DFT results

compound & space group & system & theory & remark & result & lab value \\
\hline
Na3ScBr6 & P21/c & - & r²SCAN+rVV10 & - & density ρ 3.63 g/cm³; energy relative to competing phases 14 meV per atom; crystal binding energy relative to isolated atoms 3.50 eV/atom & - \\
C11b molybdenum disilicide(103) surface & - & - & PBE & - & vacuum work function 4.5 eV & MoSi2 (I4/mmm): work function 4.73 eV \\
Ru$_4$CaKP$_4$ & Cmmm & - & r²SCAN & - & atomic volume 18 Å³/atom & - \\
SnS with 10% SnSe, doped with 10^18.55 cm⁻³ Li and 10^20.7 cm⁻³ Ge, grown at 400 °C with anion share 1 and 10^−1.5 bar of hydrogen, annealed at 400 °C & - & - & r²SCAN & hydrogen from H2 or its compound with the anion, whichever gives it the lower chemical potential; an upper limit & log₁₀ of the charge carried by compensating defects in e per cm³ 12 & - \\
PbGeB$_2$O$_6$ & R$\bar{3}$ & - & r²SCAN & - & clamped-ion dielectric permittivity ε(∞) 3.77; frequency of the lowest Γ-point optical mode 88 cm^-1; highest phonon frequency at Γ with the non-analytical term correction 1377 cm^-1 & - \\
CrWB$_6$ & R3m & - & r²SCAN & - & atomic volume 9 Å³/atom & - \\
Y$_8$N$_7$ & Fm$\bar{3}$m & compare: mixture & LDA & - & volume in the local-density approximation 15.02 Å³/atom; E$_{form}$ calculated within the LDA -1.916 eV/atom & - \\
Rh3Zn2Ge & P-3m1 & (10-12) surface & learned potential, on a structure that it relaxed and DFT didn't & - & hydrogen adatom adsorption energy E$_{ad}$ predicted by an ML potential on its own relaxed structure -0.48 eV; MLIP adsorption energy of CH$_3$ (MLIP-relaxed structure) 0.79 eV; adsorption energy difference E$_{ads}$(H) − E$_{ads}$(CH$_3$) from MLIP relaxations -1.27 eV & - \\
FeCo3Ni2 & Pmm2 & - & PBE & - & formation energy from the elements 0.0 eV/atom & - \\
RhYP & P2$_1$3 & - & r²SCAN & - & magnetic moment 0.0 μ_B/atom & - \\
AuThAs(111) surface & P4/nmm & - & r²SCAN+rVV10 & - & vacuum work function 3.8 eV & - \\
C in Ga30In6N36 & - & - & HSE06 level and multiphonon plus radiative capture, with detailed balance & - & T$_{peak}$ (DLTS) 518 K & - \\
TlBiO$_8$N$_2$(010) surface & P222$_1$ & - & r²SCAN+rVV10 & - & ionization energy (IE) calculated with a semilocal XC functional 8.55 eV; EA (semi-local DFT) 6.75 eV & - \\
Th$_5$Ge$_2$S$_3$ & I4/mmm & - & PBE & - & formation energy from the elements -1.4 eV/atom & - \\
hexagonal zinc indium sulfide & P3m1 & - & r²SCAN+rVV10 & - & density ρ 4.43 g/cm³; crystal binding energy relative to isolated atoms 3.50 eV/atom & ZnIn2S4 (layered hexagonal): density 4.38 g/cm³ \\
Li3AlSe3 & P1 & - & r²SCAN & - & atomic volume 21 Å³/atom & - \\